Computed values

| Compound | Space group | System | Theory | Calculated bandgap energy [eV] |
|---|---|---|---|---|
| LiGaH4 | I41/a | - | r²SCAN+rVV10 | 4.19 |
| half-Heusler TiCoAs | - | start: r²SCAN | GW (G0W0 from r²SCAN) | 1.61 |
| BiGaO3 | Pm | - | DD-r²SCANH with spin-orbit coupling | 3.56 |
| Zn3PIBr2 | Pm | - | r²SCAN+rVV10 | 2.25 |
| CaPbSb2Br4 | P3m1 | start: r²SCAN | GW (G0W0 from r²SCAN) | 1.94 |
| Na2CdSn | P63/mmc | - | hybrid DFT (HSE06) | 0.00 |
| AgCd2InSe4 | Pmn21 | - | hybrid DFT (HSE06) | 1.29 |
| AlCl3 | C2/m | - | hybrid DFT (HSE06) | 6.58 |